HSE06 on r2SCAN geometries predicts that an O atom (bonded to 4 In at 2.06 to 2.57 Å) in low-density amorphous InGaZnO4 (4.75 g/cm³) (defect-free, quenched sample 3) (remark: such values missed their lab check; a learned potential made the glass) has a ¹⁷O QCC (C_Q) of 4.78 MHz.